Computed values

- α-cristobalite SiO2(101) with a single-silanol surface concentration of 4.9 × 10¹⁴ cm⁻², reaction O-SiH2(NEt2)* + H2O → O-SiH(NEt2)(OH)* + H2 (co-reactant's ligand exchange; following O-H* + SiH2(NEt2)2 → O-SiH2(NEt2)* + HNEt2; the grafted Si is bonded to one O of the surface), 1.63 nm² surface cell: HSE06-D3(BJ)//r2SCAN+rVV10 with a CCSD(T) cluster correction (remark: not checked against measurements; includes a rearrangement after desorption) desorption energy of the gaseous byproduct -0.44 eV